Calculated properties

ωB97M-V/SMD//B3LYP-D4 predicts that SiF3-C(SiH3)3 (solvent: water) (reactant, before attack at the bond written as a dash) has a Si-C Wiberg bond order (bond to the leaving group) of 0.81, an intrinsic atomic orbital charge on the central Si of 2.01 e, an intrinsic atomic orbital charge on the leaving C of -1.49 e, a HOMO energy of -11.142 eV and a LUMO energy (may be a diffuse state) of 0.805 eV.
ωB97M-V/SMD//B3LYP-D4 predicts that the intermediate in the aqueous cleavage of the Si-C bond of Si(OH)F2-CH2SiH3 (a cluster model of SiC or SiCO) by HF with H3O⁺ (3 further explicit waters, etchant at 1 mol/L, its parts already together, associative path; at this point: adduct) has a Si-C Wiberg bond order (bond to the leaving group) of 0.76, an intrinsic atomic orbital charge on the central Si of 1.93 e and an intrinsic atomic orbital charge on the leaving C of -1.13 e.
ωB97M-V/SMD//B3LYP-D4 gives the first transition state in the aqueous cleavage of the Si-C bond of Si(OH)2F-CH2SiH3 (a cluster model of SiC or SiCO) by NH2O⁻ (3 further explicit waters, etchant at 1 mol/L, associative path; at this point: Si-O forms and 2 H transfers) a Si-C Wiberg bond order (bond to the leaving group) of 0.76, an intrinsic atomic orbital charge on the central Si of 1.81 e, an intrinsic atomic orbital charge on the leaving C of -1.11 e and a Si-O Wiberg bond order (forming bond) of 0.30.
ωB97M-V/SMD//B3LYP-D4 predicts that the third intermediate in the aqueous cleavage of the Si-C bond of SiF3-CH2SiH3 (a cluster model of SiC or SiCO) by NH2O⁻ (3 further explicit waters, etchant at 1 mol/L, associative path; at this point: adduct) has a Si-C Wiberg bond order (bond to the leaving group) of 0.69, an intrinsic atomic orbital charge on the central Si of 1.85 e and an intrinsic atomic orbital charge on the leaving C of -1.11 e.
ωB97M-V/SMD//B3LYP-D4 gives the second transition state in the aqueous cleavage of the Si-C bond of SiF3-CH=CH2 (a cluster model of a low-k film, as made or after a plasma) by acid hydrolysis with H3O⁺ (3 further explicit waters, etchant at 1 mol/L, associative path; at this point: Si-O forms, Si-C breaks and 2 H transfers) a Si-C Wiberg bond order (bond to the leaving group) of 0.54, an intrinsic atomic orbital charge on the central Si of 1.97 e and an intrinsic atomic orbital charge on the leaving C of -0.67 e.